[r2SCAN with HSE06 band edges] SnTi₂O₆ (space group P3̄1m), vacant O site (remark: further charges may be stable): transition level ε(2+/0) measured from the VBM = 2.69 eV, transition level ε(2+/0) measured down from the CBM = 0.78 eV
[r2SCAN+rVV10 with HSE06 band edges] ordered Mg₀.₅Hg₀.₂₅Cd₀.₂₅Se (space group I4̄2m), vacant Se site (remark: further charges may be stable): transition level ε(2+/0) measured from the VBM = 0.91 eV, transition level ε(2+/0) measured down from the CBM = 1.07 eV
[r2SCAN with HSE06 band edges] ordered BaZr₀.₅Ti₀.₅O₃ (space group Fm3̄m), Eu substituting for Ba: transition level ε(+/0) measured from the VBM = 2.06 eV, transition level ε(+/0) measured down from the CBM = 1.81 eV
[HSE06] rutile tin dioxide (space group P4₂/mnm), Nb substituting for Sn complexed with Sb substituting for Sn: transition level ε(2+/+) measured from the VBM = 2.78 eV, transition level ε(2+/+) measured down from the CBM = 0.07 eV
[HSE06] wurtzite aluminum nitride (space group P6₃mc), C substituting for N complexed with Y substituting for Al: transition level ε(3+/0) measured from the VBM = 0.63 eV, transition level ε(3+/0) measured down from the CBM = 4.97 eV, transition level ε(0/-) measured from the VBM = 2.48 eV, transition level ε(0/-) measured down from the CBM = 3.12 eV
[r2SCAN with HSE06 band edges] IrSbTe (space group P213), interstitial H: transition level ε(+/0) measured from the VBM = 1.23 eV, transition level ε(+/0) measured down from the CBM = 0.03 eV
[r2SCAN+rVV10 with HSE06 band edges] MoCu₂Se₄ (space group P4̄2m), N substituting for Se: transition level ε(0/-) measured from the VBM = 0.61 eV, transition level ε(0/-) measured down from the CBM = 0.75 eV
[DD-RSH-CAM] ordered Mg₀.₂₅Cd₀.₇₅O (space group Pmmm), In substituting for Cd, Wyckoff position 2t at (0.5, 0.5, 0.24) (remark: further charges may be stable): transition level ε(+/0) measured from the VBM = 2.08 eV, transition level ε(+/0) measured down from the CBM = 0.00 eV
[r2SCAN with HSE06 band edges] hexagonal Y2O2S (space group P-3m1), S on O's site: transition level ε(+/0) measured from the VBM = 0.59 eV, transition level ε(+/0) measured down from the CBM = 3.55 eV, transition level ε(0/-) measured from the VBM = 4.00 eV, transition level ε(0/-) measured down from the CBM = 0.14 eV
[r2SCAN with HSE06 band edges] Nb₂Li₈O₉ (space group P1̄), O interstitial: transition level ε(-/2-) measured from the VBM = 2.47 eV, transition level ε(-/2-) measured down from the CBM = 2.47 eV
[HSE06] MgAg₂SiS₄ (space group I4̄), P substituting for Si (remark: further charges may be stable): transition level ε(+/-) measured from the VBM = 2.29 eV, transition level ε(+/-) measured down from the CBM = 0.64 eV
[HSE06] calcium tartrate (C₄H₄CaO₆) (space group C2/c), F substituting for O, 8f lattice site located at 0.1, 0.46, 0.8: transition level ε(+/-) measured from the VBM = 2.77 eV, transition level ε(+/-) measured down from the CBM = 3.54 eV
[PBE0] β-silicon nitride, P substituting for Si complexed with Si on the N site (remark: P_Si–Si_N(0) can rearrange into a lower defect; P_Si–Si_N(-1) can rearrange into a lower defect; P_Si–Si_N can rearrange into a lower defect): transition level ε(0/-) measured from the VBM = 2.94 eV
[HSE06] ordered ZnTe₀.₅Se₀.₅ (space group P3m1), Se on the Zn site, 1b position, fractional coordinates 1/3, 2/3, 0.47: transition level ε(2+/+) measured from the VBM = 0.04 eV, transition level ε(2+/+) measured down from the CBM = 1.46 eV, transition level ε(+/0) measured from the VBM = 0.29 eV, transition level ε(+/0) measured down from the CBM = 1.21 eV, transition level ε(0/2-) measured from the VBM = 1.08 eV, transition level ε(0/2-) measured down from the CBM = 0.42 eV
[r2SCAN with HSE06 band edges] La2ScAlO6 (space group P21/c), Mg on Al's site: transition level ε(+/0) measured from the VBM = 0.41 eV, transition level ε(+/0) measured down from the CBM = 5.50 eV, transition level ε(0/-) measured from the VBM = 0.49 eV, transition level ε(0/-) measured down from the CBM = 5.42 eV
[HSE06] CuYS₂ (space group Pnma), Y on the Cu site: transition level ε(2+/+) measured from the VBM = 1.94 eV, transition level ε(2+/+) measured down from the CBM = 0.72 eV, transition level ε(+/0) measured from the VBM = 2.35 eV, transition level ε(+/0) measured down from the CBM = 0.32 eV, transition level ε(0/-) measured from the VBM = 2.47 eV, transition level ε(0/-) measured down from the CBM = 0.20 eV